1. hydroxylated monoclinic ZrO2(-111) with a bridging OH coverage of 4.5 per nm², in which 3.0 OH per nm² have been replaced by Br, A = 1.33 nm² per surface cell: r²SCAN+rVV10 (remark: from a provisional projection) mean ICOHP of the intact back bonds to O before the modification (surface Zr bonded to 1 Br of the added atoms) -3.92 eV, mean ICOHP of the intact back bonds to O after the modification (surface Zr bonded to 1 Br of the added atoms) -4.05 eV
2. OH-terminated α-cristobalite SiO2(101) (4.9 single Si-OH per nm²) after uptake of 2.5 HF per nm², A = 1.63 nm² per surface cell: r²SCAN+rVV10 (remark: from a provisional projection) mean ICOHP of the intact back bonds to O before the modification (surface Si bonded to 1 F of the added atoms) -8.97 eV, mean ICOHP of the intact back bonds to O after the modification (surface Si bonded to 1 F of the added atoms) -9.18 eV